First-principles data

With optB88-vdW, we obtain for Cs2Au2ZrS3Se (space group P1) an average volume per atom of 29.5 Å³/atom.

With GGA-PBEsol, we obtain for Hg4Zn3Se2Te5 (space group R3m) an average volume per atom of 30.0 Å³/atom.

With r2SCAN+D3(BJ), we obtain for CaGa2SiN4 (space group I-42m) an average volume per atom of 11.5 Å³/atom.

With GGA-PBEsol, we obtain for BaAlP2O8 (space group P-3m1) an average volume per atom of 13.4 Å³/atom.